DFT results

## monoclinic C12H10N2NiO4 (C2/c)
r2SCAN+rVV10 results
quadrupole coupling size (Ni): 5.27 MHz
highest NQR line (Ni): 2.63 MHz

## Nb3SBr6Cl (P3m1)
r2SCAN+rVV10 results
quadrupole coupling size (S): 3.52 MHz
highest NQR line (S): 1.76 MHz
field gradient Vzz (Cl): -5.72 ×10²¹ V/m²
field gradient's asymmetry (Cl): 0.00
quadrupole coupling size (Cl): 11.3 MHz
highest NQR line (Cl): 5.65 MHz